Task: estimate the r2SCAN meta-GGA result for monoclinic NbWS4 (P2/m).
Answer: density of states within about 0.4 eV of the Fermi energy 0.452 states/eV per atom

Task: estimate the GGA-PBEsol result for monoclinic Sr2InTaO6 (C2/m) (keeping the Sr2GaTaO6 lattice).
Answer: average nearest-neighbor distance 2.041 Å and ⟨d⟩ from the In site to its 6 NNs 2.077 Å